Calculations on a 2-atom Sn cluster on Rh(111) (lowest flat-lying form) with DFT-PBEsol yield a shortest Sn-Sn bond length in the cluster of 3.28 Å, a shortest distance to a surface Rh atom of 2.63 Å, a cluster net charge from Bader analysis of 1.00 e, a cluster-projected net spin moment, Hirshfeld scheme of 0.0 μ_B and a cluster adhesion energy referenced to the unrelaxed gas-phase cluster in its supported shape (positive means bound) of 7.91 eV.